Simulation summary

Task: estimate the ωB97M-V//r2SCAN+rVV10 result for Mo(CO)6 adsorbed on a full inhibitor layer of trimethoxy(phenyl)silane (bound by SiPh(OMe)3 + H* → SiC8H11O2* + CH4O; 2.1 per nm²), less one molecule per cell, on OH-terminated amorphous SiO2 (4.1 OH nm⁻²) (1.45 nm² cell) (remark: not checked against measurements; one patch of a glass that a learned potential made; the reference layer relaxed to a lower form; the slab has a lower form).
Answer: molecular adsorption energy (negative if bound) -0.76 eV